First-principles data

Calculations on the reaction Hf(NMe2)4 → HfC8H24N4(H)* (in which the surface's O-H bond parts, with what it took from the surface in brackets; Hf(NMe2)4 = tetrakis(dimethylamido)hafnium) at a full inhibitor layer of hexanethiol (bound by HexSH + OH* → C6H13S* + H2O; 4.2 per nm²), less one molecule per cell, on a-HfO2 with a surface OH coverage of 6.7 per nm² (1.19 nm² cell) with rev-vdW-DF2//r²SCAN+rVV10 (remark: not checked against measurements; one patch of a glass that a learned potential made; the reference layer relaxed to a lower form) yield a reaction energy to the adsorbed products, relative to the separated reactants of -0.87 eV.
With r²SCAN+rVV10//rev-vdW-DF2, we obtain for the decomposition step of surface-bound cyclic C(CHCH)CHCHCHCH to cyclic C(CHC)CHCHCHCH plus adsorbed H on Mo(110) (remark: not checked against measurements) a ΔE_rxn (species adsorbed separately) of -0.31 eV.
Calculations on the reaction Rh(acac)(cod)* → Rh(acac)* + cod* on Rh(111) (acac: acetylacetonate, cod: 1,5-cyclooctadiene) with rev-vdW-DF2 (remark: this method puts whole depositions too far uphill) yield a ΔE_rxn (species adsorbed separately) of 0.80 eV.
With r²SCAN+rVV10, we obtain for the reaction O-H* + IMe → O* and (IMe·H)* (IMe = 1,3-dimethylimidazol-2-ylidene) on model SiOCH: methylated a-SiO2, 2.8 Si-CH3 nm⁻², 1.4 OH nm⁻² (1.45 nm² cell) (remark: not checked against measurements; one patch of a glass that a learned potential made; the slab may have a lower form) a reaction energy to the adsorbed products, relative to the separated reactants of -1.38 eV.